First-principles data

With LAK on r2SCAN geometries, we obtain for an O atom (bonded to 1 In, 1 Ga and 1 Zn; 2.78 Å from the defect) at interstitial H (charge -1; as a hydroxyl; nearest metals Ga at 2.5 Å, In at 2.7 Å, In at 2.9 Å, In at 2.9 Å and Zn at 3.0 Å) in amorphous-phase InGaZnO4 (remark: such values missed their lab check; a learned potential made the glass; it may ionize in a larger cell; metals trap two of the electrons, and in HSE06 such forms are almost never as stable as charge +1; includes a lasting rearrangement of the glass) a quadrupole coupling C_Q of ¹⁷O of 4.34 MHz.
Calculations on an O atom (bonded to 2 In, 1 Ga and 1 Zn; 3.26 Å from the defect) at interstitial H (charge -1; as H on metal; nearest metals Zn at 1.7 Å, In at 1.9 Å, In at 2.6 Å, Zn at 2.7 Å and In at 3.0 Å) in amorphous indium gallium zinc oxide with an atomic ratio of In:Ga:Zn = 2:1:1 with r2SCAN (remark: such values missed their lab check; a learned potential made the glass; usually not the lowest form at this charge; the sign means little, as η is near 1) yield a quadrupole coupling C_Q of ¹⁷O of -0.65 MHz and a field-gradient asymmetry η of 0.91.
Calculations on an O atom (neighbours Ga at 1.83 Å (which has 4 O), In at 2.09 Å (5 O), In at 2.15 Å (5 O); 3.02 Å from the defect) at an O vacancy (charge 0; the missing O was bonded to 3 In and 1 Ga; nearest metals Ga at 1.5 Å, In at 1.8 Å, In at 2.4 Å, In at 3.3 Å and Ga at 3.3 Å) in amorphous InGaO_x (In/Ga = 3/1) with LAK on r2SCAN geometries (remark: such values missed their lab check; a learned potential made the glass) yield a quadrupole coupling C_Q of ¹⁷O of 4.50 MHz and a field-gradient asymmetry η of 0.32.
With r2SCAN, we obtain for an O atom (bonded to 1 In, 1 Ga and 1 Zn; 3.77 Å from the defect) at an O vacancy (charge 0; the missing O was bonded to 2 In, 1 Ga and 1 Zn; nearest metals In at 1.8 Å, In at 1.9 Å, Ga at 2.2 Å, Zn at 2.5 Å and Ga at 3.6 Å) in amorphous indium gallium zinc oxide with an atomic ratio of In:Ga:Zn = 1:3:2 (remark: such values missed their lab check; a learned potential made the glass) a quadrupole coupling C_Q of ¹⁷O of 5.33 MHz and a field-gradient asymmetry η of 0.33.